the reaction cyclo[C(CCH)CCHCHCHCH]* → cyclo[C(C)CCHCHCHCH]* + CH* on Mo(110) precovered with 10.7 O per nm², 1.12 nm² cell; optB88-vdW//rev-vdW-DF2 (remark: the same calculation in rev-vdW-DF2 missed its lab check on clean surfaces' barriers; the layer has a lower arrangement that the search missed; the barrier may be too high, as the path starts above the reactants' lowest state; the layer rearranges into a higher form than its reference, and a lower one may exist); reverse E_a relative to isolated adsorbed products: 1.48 eV; transition-state energy relative to that on the clean surface, both referenced to the gas phase: 1.95 eV